When Na on Ga's site at the perfect basal screw dislocation in GaN (gallium nitride) [No. 186] (Burgers vector 1/3⟨11-20⟩, line along ⟨11-20⟩, core structure: shuffle set, in the middle of a six-membered ring, one defect per 12.7 Å of line) is calculated with r²SCAN, the distance from Na to its nearest atom (in the bulk, charge -2) is 2.20 Å and the Löwdin charge of Na (in the bulk, charge -2) is 0.80 e.